First-principles data

PET-OMAD-S (machine-learned potential) predicts that neutral interstitial H in Cd2STe4Zn3 (Cm, no. 8) (relative to the pure elements, supercell of 40 atoms) has a formation energy E_f of 0.45 eV.

r2SCAN predicts that a neutral P-on-Al antisite (next to 4 P) in Al2AsGa2P3 (P3m1, no. 156) (relative to the pure elements, supercell of 32 atoms) has a formation energy E_f of 3.26 eV.

PBEsol predicts that Pt3Si2Sr (P63/mmc, no. 194) has a volume of 18.2 Å³ per atom.

BEEF-vdW predicts that Ti at the Al position in chalcopyrite AgAlSe2 (1-in-10 replacement) (remark: doubtful: it includes the strain energy of another functional's geometry) has a substitution energy of 0.19 eV.

OFR2 predicts that Pd at the Pt position (next to 6 Pt and 6 Rh) in Pt7Rh5 (C2/m, no. 12) (1-in-21 replacement) (remark: doubtful: it includes the strain energy of another functional's geometry) has a substitution energy of 0.11 eV.

PBEsol predicts that O2S2SnSr2 (C2/m, no. 12) has a volume of 19.5 Å³ per atom.

r2SCAN predicts that a neutral Ir-site vacancy in CuIr2Sc3 (Cmmm, no. 65) (cell size N_atoms = 24) has a DOS near EF (about ±0.4 eV) of 0.536 states/eV per atom.

HSEsol gives the (101) surface of TiV5Mn4 (P4/mmm) (11.2 Å film) a DOS near EF (about ±0.2 eV) of 0.476 states/eV per atom.

PBEsol predicts that the (110) surface of Co3PtNi2 (C2/m) (9.7 Å film) has a DOS near EF (about ±0.2 eV) of 1.323 states/eV per atom, a spin polarization ratio near the Fermi energy of -71.82 % and a maximum local spin moment of 2.002 μB.

PBEsol gives a neutral Cr-on-W antisite (site 2 of 2) in NbW4CrN6 (P-6m2) (48-atom cell) (remark: not the ground state; doubtful) a DOS near EF (about ±0.4 eV) of 0.536 states/eV per atom, a spin polarization ratio near the Fermi energy of 10.66 %, a total spin magnetic moment of the cell of 3.953 μB and a maximum local spin moment of 1.717 μB.

PET-OMAD-S (machine-learned potential) gives a neutral Ga-on-Au antisite in AuGaTiZn (Pmmm, no. 47) (relative to the pure elements, supercell of 32 atoms) a formation energy E_f of -0.36 eV.

HSE06 predicts that a (100)-oriented Mn2Si2Y surface (I4/mmm, no. 139) (film thickness 7.7 Å) (remark: doubtful) has a work function φ of 4.14 eV.

MACE-MPA-0 (machine-learned potential) gives CoY2Zn (Fm-3m, no. 225) a minimum optical phonon frequency ω_min at the Γ point (imaginary modes negative) of 46.16 cm⁻¹.

HSE06 gives K3NbO2SeS (Cm) (remark: doubtful: the cell and its end members may not have kept one structure) an E_mix (ref. K3NbO2S2 and K3NbO2Se2, both Fmm2) of -0.430 meV/atom.

mBEEF predicts that RhIn2 (Fm-3m) has a DOS near EF (about ±0.2 eV) of 0.499 states/eV per atom and a mean Fermi velocity ⟨vF⟩ of 8.760 10⁵ m/s.

PBEsol predicts that a (100)-oriented ClPrTe surface (P4/nmm, no. 129) (film thickness 4.4 Å) has a work function φ of 5.07 eV.

SG4 gives vanadium at the W position in N2WZn (P63mc, no. 186) (1-in-8 replacement) (remark: doubtful: it includes the strain energy of another functional's geometry) a substitution energy of -0.54 eV.

vdW-DF-cx predicts that a neutral Co vacancy (next to 4 Al, 4 Co, 3 Ni and 1 Pt) in Co4PtNiAl2 (C2/m) (32-atom cell, from the pure elements) (remark: doubtful: it includes the strain energy of another functional's geometry) has a formation energy E_f of 1.43 eV.

SevenNet-l3i5 (machine-learned potential) gives a (010)-oriented C2FeSc2 surface (C2/m, no. 12) (film thickness 9.2 Å) a surface energy γ of 1.17 J/m².

HSE06 gives the (110) surface of Ag2BiSbSe4 (Imma) (14.3 Å film) a calculated min. direct gap of 1.212 eV.

r2SCAN gives Ga2La5Ru3 (I213, no. 199) a cell parameter a of 9.902 angstrom.

rev-vdW-DF2 gives a (001)-oriented CaCu2Mg2 surface (C2/m, no. 12) (film thickness 10.0 Å) a work function φ of 3.22 eV.

r²SCAN+SOC gives the (001) surface of Ba2Mg2ScBi4 (C2/m) (14.4 Å film) a DOS near EF (about ±0.2 eV) of 0.200 states/eV per atom.

HSE12s predicts that the (11-20) surface of Cs2KI3 (P-3m1) (7.9 Å film) has a calculated min. direct gap of 4.160 eV.

SevenNet-0 (machine-learned potential) predicts that Sc6Ru5Ag (Immm) has a volume of 17.2 Å³ per atom.

TM gives Cl at the O position (6-fold site) in BaLa2O5Pd (P4/mbm, no. 127) (1-in-20 replacement) a total spin magnetic moment of the cell of 1 μB and a maximum local spin moment of 0.618 μB.

r2SCAN gives Co2Pt4Ni3 (C2/m) a shortest interatomic distance d_min of 2.410 angstrom.

HSE06 predicts that a neutral Ta vacancy (next to 3 Se and 3 Te) in TaWSe2Te2 (P3m1) (36-atom cell, from the pure elements) (remark: doubtful: it includes the strain energy of another functional's geometry) has a formation energy E_f of 3.39 eV.

r2SCAN predicts that a neutral Sn-site vacancy (site 1 of 3) in S5Se3Sn3Ti (P1, no. 1) (cell size N_atoms = 24) (remark: doubtful: the average over energy may be far from the value at the Fermi level itself, and can even change the other way) has a DOS near EF (about ±0.4 eV) of 0.258 states/eV per atom.

r²SCAN+D3(BJ) gives a neutral Pt-on-S antisite (site 5 of 8) in Nb2PtS8Ti (P3m1, no. 156) (relative to the pure elements, supercell of 36 atoms) a formation energy E_f of 2.38 eV.

rVV10 gives Se substituting for S (site 1 of 4) in Hf2ZrNbS8 (P-3m1) (1 in 24) a substitution energy of 0.67 eV.

HSE06 gives a neutral Si-site vacancy in C14 Nb2Ni3Si (relative to the pure elements, supercell of 36 atoms) (remark: doubtful: it includes the strain energy of another functional's geometry) a formation energy E_f of 3.92 eV.